We ran PBEsol on Pb1 S1 Se2 Sn2 [P3m1] and found that its G$_{H}$ is 31.96 GPa, its Hill-averaged Young's modulus is 80.70 GPa, its elastic stiffness constant C$_{11}$ is 97.29 GPa, its elastic stiffness constant C$_{12}$ is 28.92 GPa and its elastic stiffness constant C$_{13}$ is 43.93 GPa.
We ran r²SCAN on Al2 Ga2 N3 Sb1 [Pm] and found that its electronic density of states near the Fermi level (within about 0.4 eV) is 0.089 states/eV per atom.
When a 2D slab of Hf2 S3 Se1 Sn2 Te4 is calculated with PBE, the vacuum work function is 5.55 eV.
In experiments on CdS (P63mc), a = 4.136, c = 6.713 Å (hexagonal) and the density is 4.82 g/cm³ (greenockite, hexagonal). We ran PBEsol on wurtzite cadmium sulfide and found that its a-axis length is 4.130 Å, its lattice constant c is 6.721 Å, its density is 4.833 g/cm³, its mean nearest-neighbour distance is 2.525 Å and its shortest interatomic distance d$_{min}$ is 2.525 Å.
We ran PBEsol on a (100) slab of titanium niobium nitride (Ti$_{5}$NbN$_{6}$) [C2/m] (9.0 Å thick film) and found that its surface formation energy is 2.83 J m⁻².
When PtNiCu$_{2}$ intermetallic [Pmm2] is calculated with EAM (force field), the min. optical phonon freq. at Γ (imag. as negative) is 84.95 1/cm.
We ran r²SCAN on the (110) surface of TiWRu2 [P4/mmm] (6.3 Å film) (remark: doubtful: it includes the strain energy of another functional's geometry) and found that its surface formation energy is 2.61 J m⁻².
We ran PBEsol on the (11-20) surface of Cd2SeTe [P3m1] (4.4 Å film) and found that its ionization potential is 5.72 eV.
We ran PBE on a neutral Si-site vacancy (VSi) (site 2 of 3) in C1 Si5 Sn2 [Cmm2] (32-atom cell, chemical potentials of the pure elements) (remark: doubtful: it includes the strain energy of another functional's geometry) and found that its formation energy E$_{f}$ is 0.56 eV.
We ran PBEsol on the (100) surface of HfW [Cmmm] (10.0 Å film) and found that its electronic density of states near the Fermi level (within about 0.2 eV) is 1.369 states/eV per atom.
In experiments on BN (cubic, F-43m), the electron affinity is -0.3 eV. When c-boron nitride(110) (6.4 Å thick film) is calculated with r²SCAN, the CBM depth below vacuum is 3.99 eV.
When InGaNAs [R3m] is calculated with PET-MAD-S 1.6 (machine-learned potential), the bulk elastic modulus is 76 GPa.
When cobalt nickel silicide (CoNiSi$_{4}$) [R$\bar{3}$m] is calculated with optB88-vdW, the electronic density of states near the Fermi level (within about 0.4 eV) is 0.188 states/eV per atom.
We ran PBEsol on a (1 1 0) slab of CeHfN2 [#123] (9.5 Å film) and found that its mean nearest-neighbour distance is 2.266 Å, its slab thickness d between the centres of the outermost atoms is 7.384 Å and its shortest interatomic distance d$_{min}$ is 2.083 Å.
We ran MACE-MPA-0 (machine-learned potential) on scandium tantalum niobium oxide (Sc$_{2}$TaNbO$_{8}$) [P2] and found that its G$_{H}$ is 65.39 GPa, its Hill-averaged Young's modulus is 172.9 GPa, its Poisson's ratio (Voigt–Reuss–Hill average) is 0.322, its v$_{L}$ (polycrystal) is 6.637 km s⁻¹, its isotropic aggregate V$_{S}$ is 3.398 km s⁻¹ and its elastic-constant Debye temperature T$_{D}$ is 494.8 K.
We ran PBEsol on a (11$\bar{2}$0) slab of tin germanide (SnGe$_{3}$) [P3m1] (d$_{slab}$ = 8.3 Å, hydrogen termination) and found that its theoretical minimum direct energy gap is 1.209 eV.
We ran revTPSS on C15 CaIr2 [Fd-3m] and found that its electronic density of states near the Fermi level (within about 0.4 eV) is 0.847 states/eV per atom.
We ran PBE on a (110) slab of HfPdBi intermetallic [I4mm] (11.9 Å thick film) and found that its vacuum work function is 3.92 eV.
We ran PBEsol on a (10$\bar{1}$0) slab of tantalum niobium nitride (TaNbN$_{2}$) [P$\bar{3}$m1] (7.5 Å thick film) and found that its electronic density of states near the Fermi level (within about 0.2 eV) is 0.462 states/eV per atom.
We ran LDA on copper chromium disulfide(11$\bar{2}$0) [R3m] (3.5 Å thick film) and found that its maximum atom-resolved spin moment is 3.150 μ_B.
We ran HSE03 on an As-on-Se substitution (AsSe) (2-fold site) in Li1 P1 Se2 [Cc] ((100) biaxial strain ε$_{∥}$ = +2.4% (ordered-cell indexing), 1 of 16 sublattice sites) and found that its theoretical maximum bandgap in the neighbourhood of the Fermi energy is 0.561 eV, its theoretical energy separation between the highest filled and lowest empty states is 0.417 eV, its net μ$_{spin}$ per cell is 0.999 μ_B and its maximum atom-resolved spin moment is 0.228 μ_B.
When a Hg-on-Ni substitution (HgNi) in NiMn intermetallic [P4/mmm] (1 in every 18 substituted) is calculated with PBEsol, the ⟨d⟩ from the doped site to its 12 NNs is 2.700 Å and the relative change in volume per atom is 6.932 %.
We ran PBE on CsK$_{3}$Ag$_{2}$Bi$_{2}$ intermetallic [Pm] (remark: doubtful) and found that its static dielectric constant κ is 14.9.
When a Ga-on-Si substitution (GaSi) (next to 2 Nb, 5 Si and 3 W) in niobium tungsten silicide (NbWSi$_{4}$) [C2/m] (dopant: Ga, 4.17%) is calculated with PBE, the a-axis length is 8.707 Å, the lattice parameter b is 3.256 Å, the lattice constant c is 6.523 Å, the ⟨d⟩ from the doped site to its 10 NNs is 2.690 Å and the relative change in volume per atom is 0.587 %.